DFT results

crystal	system	functional	remark	result
glassy Ti–La–O (23.9 at.% Ti, 11.3 at.% La and 64.8 at.% O)	-	r2SCAN+rVV10	a learned potential made the glass	density 4.93 g/cm³
glassy Si–B–Zn–O (22.9 at.% Si, 9.1 at.% B, 4.4 at.% Zn and 63.7 at.% O)	-	r2SCAN+rVV10	a learned potential made the glass; the cells have voids	electronic dielectric constant 2.25; static dielectric constant 4.78
glassy Si–Zn–Sr–O (25.1 at.% Si, 10.1 at.% Zn, 2.2 at.% Sr and 62.5 at.% O)	-	r2SCAN+rVV10	a learned potential made the glass	density 3.074 g/cm³; Young's modulus 65.561 GPa; mean coordination of the cations 4.188; mean bond length 1.809 Å; formation energy -2.704 eV/atom
glassy Hf–Si–Al–Ti–O (20.2 at.% Hf, 6.2 at.% Si, 5.1 at.% Al, 2.7 at.% Ti and 65.8 at.% O)	-	r2SCAN+rVV10	a learned potential made the glass	density 7.008 g/cm³; Young's modulus 134.878 GPa; mean coordination of the cations 5.652; mean bond length 2.001 Å; formation energy -3.470 eV/atom
amorphous Ga2O3	interstitial N	DFT-HSE06	this method missed its lab check; a learned potential made the glass; often inside a band	standard deviation over sites of the vertical level above valence band (charge +1 to 0) 0.47 eV; standard deviation over sites of the vertical level above valence band (charge 0 to -1) 0.23 eV; standard deviation over sites of the vertical level above valence band (charge -2 to -3) 0.54 eV
amorphous Si53Mg39B8 oxynitride with 27% N	-	r2SCAN+rVV10	a learned potential made the glass	mean Born charge (B) 1.97 e; mean Born charge (Mg) 2.07 e; mean Born charge (N) -2.10 e; mean Born charge (O) -1.80 e; mean Born charge (Si) 3.10 e
amorphous Si54La46 oxynitride with 39% N	-	DFT-HSE06	a learned potential made the glass	theoretical gap with tail states 4.077 eV
glassy Al–Si–O (27.3 at.% Al, 10.6 at.% Si and 62.1 at.% O)	-	DFT-r2SCAN	a learned potential made the glass	formation energy -3.046 eV/atom
glassy Al–Mg–O–N (43.2 at.% Al, 2.8 at.% Mg, 27 at.% O and 27 at.% N)	-	r2SCAN+rVV10	a learned potential made the glass	harmonic heat capacity (500 K) 1.01 J/(g K); harmonic heat capacity (600 K) 1.07 J/(g K)
glassy GeTeSe (atomic ratio Ge:Te:Se = 15:10:75)	-	r2SCAN+rVV10	a learned potential made the glass; its conductivities tend to be high	Cahill-Pohl minimum thermal conductivity at 300 K 0.23 W/(m K); Cahill-Pohl minimum thermal conductivity at high temperature 0.24 W/(m K); longitudinal speed of sound 2.05 km/s; transverse speed of sound 1.09 km/s
glassy Hf–Ta–O (18.4 at.% Hf, 12.8 at.% Ta and 68.8 at.% O)	-	r2SCAN+rVV10	a learned potential made the glass	density 8.66 g/cm³
glassy B–Ti–Al–O (19.4 at.% B, 9.5 at.% Ti, 9.1 at.% Al and 61.9 at.% O)	-	r2SCAN+rVV10	a learned potential made the glass	electronic dielectric constant 3.06; static dielectric constant 7.88
amorphous HfO2	S on O's site, mean over sites	DFT-HSE06	this method missed its lab check; a learned potential made the glass	vertical level above valence band (charge +1 to +2) 0.67 eV; vertical level below conduction band (charge +1 to +2) 4.96 eV; vertical level above valence band (charge +1 to 0) 3.54 eV; vertical level below conduction band (charge +1 to 0) 2.09 eV; vertical level above valence band (charge 0 to +1) 0.58 eV; vertical level below conduction band (charge 0 to +1) 5.06 eV
glassy Si–Al–Ti–O–N (30 at.% Si, 4.6 at.% Al, 3.4 at.% Ti, 39.1 at.% O and 23 at.% N)	-	DFT-HSE06	a learned potential made the glass	theoretical gap with tail states 2.822 eV
glassy Al₂SiO₅	cobalt substitutional on aluminum, mean over sites	DFT-r2SCAN	the same calculation in HSE06 failed its lab check; a learned potential made the glass	transition level above valence band (+1/0) 0.14 eV; transition level above valence band (0/-1) 2.15 eV; transition level above valence band (-1/-2) 4.85 eV
glassy Hf–La–Y–Ti–O (12.7 at.% Hf, 9.1 at.% La, 9.1 at.% Y, 5.5 at.% Ti and 63.6 at.% O)	-	r2SCAN+rVV10	a learned potential made the glass	Cahill-Pohl minimum thermal conductivity at 300 K 0.89 W/(m K); Cahill-Pohl minimum thermal conductivity at high temperature 0.98 W/(m K); longitudinal speed of sound 4.96 km/s; transverse speed of sound 2.58 km/s
amorphous Ge48Se40Te12	-	r2SCAN+rVV10	a learned potential made the glass; this method failed its lab check; its conductivities tend to be low	Allen-Feldman thermal conductivity (600 K) 0.190 W/(m K)
glassy GeSbTeSe (atomic ratio Ge:Sb:Te:Se = 14:43:17:26)	-	r2SCAN with HSE06's shift	a learned potential made the glass	refractive index at 1550 nm 4.756
glassy Si–Mg–O–N (38.6 at.% Si, 3.8 at.% Mg, 10.4 at.% O and 47.2 at.% N)	-	r2SCAN+rVV10	a learned potential made the glass	density 2.953 g/cm³; Young's modulus 215.338 GPa; mean coordination of the cations 4.075; mean bond length 1.770 Å; formation energy -1.370 eV/atom
glassy ZrO₂	cadmium substitutional on zirconium	DFT-HSE06	this method missed its lab check; a learned potential made the glass	standard deviation over sites of the vertical level above valence band (charge -1 to -2) 0.19 eV; standard deviation over sites of the vertical level above valence band (charge -2 to -1) 0.09 eV
glassy In–Zn–O (30.9 at.% In, 11.4 at.% Zn and 57.7 at.% O)	-	r2SCAN+rVV10	a learned potential made the glass	electronic dielectric constant 4.51; static dielectric constant 15.5
glassy Hf–Ta–Al–Zr–O (12.2 at.% Hf, 10.2 at.% Ta, 8.3 at.% Al, 2.3 at.% Zr and 67 at.% O)	-	r2SCAN+rVV10	a learned potential made the glass	mean Born charge (Al) 3.14 e; mean Born charge (Hf) 5.00 e; mean Born charge (O) -2.31 e; mean Born charge (Ta) 5.65 e; mean Born charge (Zr) 5.13 e
amorphous LaAlO3	B on Al's site, mean over sites	DFT-HSE06	this method missed its lab check; a learned potential made the glass	vertical level above valence band (charge +1 to 0) 2.60 eV; vertical level below conduction band (charge +1 to 0) 2.67 eV
amorphous Ge25Sb16Se59	-	r2SCAN+rVV10	a learned potential made the glass	density 4.74 g/cm³